Calculations on Ag-doped Σ3 (112)[1-10] symmetric tilt grain boundary in bcc Mo (one solute per 0.73 nm² of boundary area) with DFT-r2SCAN (remark: not checked against measurements) yield a free-surface segregation energy, ΔE_seg^FS, relative to substitutional solute in bulk Mo, for the lowest-energy site on either fracture surface (negative = segregation favored) of -2.24 eV.